Formula & Space group & System & Method & Remark & Result & observed \\
\hline
CuCo5S8 (copper cobalt sulfide) & F-43m & - & revTPSS & the magnetic order is undecided & net magnetic moment μ 0.1 μB/atom & - \\
Sr3GeO5 & P4/ncc & - & r²SCAN with independent particles and HSE06's gap, at long wavelengths & - & Δn(ω→0) in the IPA 0.013; zero-frequency IPA refractive index n(0) 1.77 & - \\
Si2Te & Cmcm & temperature: 300, grain: 1 & Boltzmann equation in r²SCAN+rVV10 & without scattering by electrons & Tr(κL)/3 at 300 K from DFT (r2SCAN) and the Boltzmann transport equation 14.82 W m⁻¹ K⁻¹; smallest principal value of the lattice thermal conductivity tensor at 300 K from the Boltzmann transport equation with r²SCAN 1.30 W m⁻¹ K⁻¹; anisotropy factor κ_lat(max)/κ_lat(min) at T = 300 K from the BTE with the r2SCAN meta-GGA 19.46; average lattice thermal conductivity at 300 K for a grain size of 1 nm (BTE, r2SCAN) 0.698 W m⁻¹ K⁻¹ & - \\
Hf2CN & R-3m & - & Meep, on r²SCAN & - & wire grid polarizer contrast ratio at 365 nm 13.9 dB; transmission of the wire grid at 365 nm 72 % & - \\
O3-NaScO2 & - & - & r2SCAN & - & G-modulus 80 GPa; E 194 GPa & - \\
Sr2Hf7O16 (strontium hafnium oxide) & R-3 & - & Boltzmann equation in the hybrid HSE06 & - & ratio of coherences' conductivity κC to total lattice thermal conductivity at 300 K (Boltzmann equation, HSE06) 11.37 %; highest-to-lowest directional ratio of lattice thermal conductivity κl at 300 K obtained by solving the BTE with HSE06 1.18; κL along the lowest-κL direction (HSE06, 300 K) 5.35 W m⁻¹ K⁻¹; average phonon broadening relative to mode frequency at 300 K from the BTE with the HSE06 hybrid functional 2.43 %; average κL at 300 K (HSE06, BTE) 5.66 W m⁻¹ K⁻¹ & - \\
Ga2VO4 & Imma & - & r²SCAN+U & - & bulk modulus K 200 GPa & - \\
chalcopyrite CdSnP2 & I-42d & - & r²SCANh & - & formation energy per atom -0.2 eV per atom & formation enthalpy = -89.8 kJ/mol \\
Li-Mn-Pt compound Li2MnPt9 & P4/mmm & - & r²SCAN, with independent particles & - & film extinction coefficient at 248 nm 2.20; Re(ñ) of the film at 248 nm 1.08 & - \\
SmMn6Sn4Ge2 (samarium manganese tin germanide) & P6/mmm & - & r2SCAN & 4f moments left out & largest local moment 3.57 μB; magnetic polarization J 0.00 T; magnitude of the spin polarization at the Fermi level 0.00 %; FM stabilisation energy against the most favourable competing order -11 meV per magnetic atom & - \\
Fe-Co compound Fe5Co3 & Im-3m & - & r2SCAN & - & middle principal plasma frequency normalised by the highest 1; solar absorptance of a flat surface 38 %; visible light transmission (VLT) at 10 nm film thickness 24 %; plasmonic FOM (−Re ε/Im ε) at 633 nm 0.03; reflectivity at 633 nm 53 %; difference in %R between polarizations (λ = 633 nm) 0 points & - \\
Ba2CaUO6 (barium calcium uranium oxide) & P21/c & - & Boltzmann equation in r²SCAN & - & fractional contribution of intermode tunnelling to κph at T = 300 K from the phonon Boltzmann equation in r2SCAN 24.27 %; maximum-to-minimum directional phonon thermal conductivity ratio at 300 K from the r²SCAN functional 1.16; smallest principal value of the lattice thermal conductivity tensor at 300 K calculated with the r²SCAN functional 1.39 W m⁻¹ K⁻¹; mean fractional phonon linewidth ⟨Γ/ω⟩ at T = 300 K from r²SCAN 4.4 %; Tr(κL)/3 at 300 K from DFT (r2SCAN) and the Boltzmann transport equation 1.51 W m⁻¹ K⁻¹ & - \\
Y6C2N & C2/m & - & r2SCAN & - & G-modulus 31 GPa; E 82 GPa & - \\
FeGa2O4 (iron gallium oxide) & Imma & - & r²SCAN+U & - & Λ50 (r2SCAN+U phonon BTE, 300 K) 122.7 nm; four-phonon scattering fraction for heat-carrying modes at 300 K from the Boltzmann transport equation with r2SCAN+U 3.6 %; relative increase in r²SCAN+U κph at T = 300 K with isotope scattering switched off 0.78 % & - \\
Ti5VC3 (titanium vanadium carbide) & C2/m & - & r2SCAN & - & a* minus b* in the CIE L*a*b* colour space -8.0 & - \\
PbTi2O6 & Pbcn & (310) surface & r2SCAN & - & γ_surf 1.1 J/m^2 & - \\
Ba-Mg-Sn compound BaMg2Sn2 & P4/nmm & - & phonons alone in PBEsol, at 300 K & - & 300 K mean free path of conduction electrons 8.6 nm & - \\
ZnAlPS & R3m & - & HSEsol & - & high-frequency relative permittivity 6.24; wavenumber of the lowest optical phonon at the Γ point 90 1/cm; maximum zone-center phonon frequency with LO-TO splitting 507 1/cm & - \\
CdZn2S3 & Cc & - & r2SCAN & - & computed Kane energy at the minimum direct band gap 9.89 eV & - \\
Ca2Ni3Si5 (calcium nickel silicide) & Ibam & (321) surface plane, spin polarization neglected & r2SCAN & - & γ_surf 1.3 J/m^2 & - \\
Sc-Zn-Ga compound Sc4Zn3Ga & Im-3m & - & r²SCAN, from the optical spectrum & - & Drude plasma energy ħω_p 4.20 eV & - \\
Sn2WO5 (tin tungsten oxide) & P21/c & - & r²SCAN+rVV10 & - & computed smallest direct gap 2.24 eV & - \\
SrNi2Ge (strontium nickel germanide) & P63/mmc & - & r²SCAN+rVV10, for the best-conducting or the mean polarisation & above a zero of ε1 at 3.83 eV that is too damped to count & lowest plasmon resonance energy (max-conductivity or avg. polarization) 12.47 eV & - \\
NbNiSi (niobium nickel silicide) & Pnma & - & r2SCAN & - & formation energy per atom -0.8 eV per atom & - \\
V3Te2 (vanadium telluride) & I4/mmm & - & r²SCAN+rVV10 & - & net magnetic moment μ 0.2 μB/atom & - \\
Mg3TeSe2 & Cc & - & HSE06 & - & computed smallest direct gap 3.26 eV & - \\
La4N3F & Pm-3m & spin-orbit: if heavy & phonons alone in r²SCAN, at 300 K & - & phonon-limited electrical resistivity at 300 K 39.57 uOhm cm; conduction-electron mean free path at 300 K calculated with r2SCAN plus any correction for spin-orbit interaction 4.4 nm & - \\
Ce6NbO12 (cerium niobium oxide) & R-3 & - & r2SCAN & - & G-modulus 62 GPa; E 164 GPa & - \\
TiGeO4 & I41md & - & r²SCAN, of the electrons alone, at long wavelengths & - & birefringence Δn 0.137; index of refraction (n) 2.361 & - \\
SrCu3O4 (strontium copper oxide) & Pm-3n & temperature: 300, mass of: Sr, mass: 40.1 & Boltzmann equation in r²SCAN+U, with Sr's mass set to 40.1 & - & average frequency-normalised phonon broadening at 300 K from Boltzmann transport in r2SCAN+U with a modified mass for one element 1.70 %; fraction of κL due to wave-like tunneling at 300 K from the r2SCAN+U Boltzmann transport equation with one element's atomic mass altered 5.00 %; four-phonon scattering fraction for heat-carrying phonons at 300 K (BTE, r2SCAN+U, one element's mass changed) 4.0 %; κ-weighted median phonon MFP at 300 K with mass substitution on one element (Boltzmann transport, r2SCAN with Hubbard U) 50.0 nm & - \\
La-In compound LaIn5 & Immm & - & r2SCAN & - & mass density 7.38 g/cm³; signed distance to the hull of all other phases (positive above) 18 meV atom⁻¹; atomization energy per atom 3.04 eV per atom; D(EF) 0.44 per eV per atom & - \\
EuGe2-type BaSi2 & - & - & r2SCAN & - & G-modulus 42 GPa; E 100 GPa & - \\